1. Ca5Ge3H in I4/mcm: r²SCAN calcium 3d density of states at the Fermi energy per eV per calcium atom 0.30, germanium 4s density of states at the Fermi energy per eV per germanium atom 0.002, germanium 4p density of states at the Fermi energy per eV per germanium atom 0.80, hydrogen 1s density of states at the Fermi energy per eV per hydrogen atom 0.002
2. tetragonal intermetallic TaWMo$_{2}$ in #123: r²SCAN tantalum 5d density of states at the Fermi energy per eV per tantalum atom 0.26, tungsten 5d density of states at the Fermi energy per eV per tungsten atom 0.22, molybdenum 4d density of states at the Fermi energy per eV per molybdenum atom 0.44
3. orthorhombic intermetallic ZrTiPd$_{4}$ in #63: r²SCAN zirconium 4d density of states at the Fermi energy per eV per zirconium atom 1.03, titanium 3d density of states at the Fermi energy per eV per titanium atom 1.58, palladium 4d density of states at the Fermi energy per eV per palladium atom 0.22
4. orthorhombic intermetallic Hf$_{3}$Ni$_{5}$ in #63: r²SCAN hafnium 5d density of states at the Fermi energy per eV per hafnium atom 0.82, nickel 3d density of states at the Fermi energy per eV per nickel atom 0.30
5. rhombohedral intermetallic Ca$_{3}$Pd$_{2}$Pt$_{7}$ in #166: r²SCAN calcium 3d density of states at the Fermi energy per eV per calcium atom 0.095, palladium 4d density of states at the Fermi energy per eV per palladium atom 0.41, platinum 5d density of states at the Fermi energy per eV per platinum atom 0.55
6. tetragonal intermetallic Mg$_{2}$In$_{8}$Ga in #123: r²SCAN indium 5s density of states at the Fermi energy per eV per indium atom 0.13, indium 5p density of states at the Fermi energy per eV per indium atom 0.29, gallium 4s density of states at the Fermi energy per eV per gallium atom 0.13, gallium 4p density of states at the Fermi energy per eV per gallium atom 0.22
7. tetragonal intermetallic Sc$_{2}$CoPt$_{9}$ in #123: r²SCAN scandium 3d density of states at the Fermi energy per eV per scandium atom 0.14, cobalt 3d density of states at the Fermi energy per eV per cobalt atom 0.49, platinum 5d density of states at the Fermi energy per eV per platinum atom 0.77
8. tetragonal intermetallic SrRh$_{2}$Sn$_{2}$ in #139: r²SCAN strontium 4d density of states at the Fermi energy per eV per strontium atom 0.25, rhodium 4d density of states at the Fermi energy per eV per rhodium atom 0.34, tin 5s density of states at the Fermi energy per eV per tin atom 0.032, tin 5p density of states at the Fermi energy per eV per tin atom 0.25